{"formula": "Ru(Me-amd)2(CO)2 adsorbed on Ru(0001) precovered with 13.2 Al per nm²", "case": "1.59 nm² cell, Me-amd: N,N'-dimethylacetamidinate", "xc": "rev-vdW-DF2", "remark": "the search may have missed a lower arrangement of the layer", "closest N(ads)–Al(surf) contact [Å]": 2.00, "closest C(ads)–Al(surf) contact [Å]": 2.04, "closest O(ads)–Al(surf) contact [Å]": 1.84, "d_max(Ru-N) within the adsorbate [Å]": 2.41, "d_max(C-N) within the adsorbate [Å]": 1.48, "C–C bond length in the adsorbate [Å]": 1.50}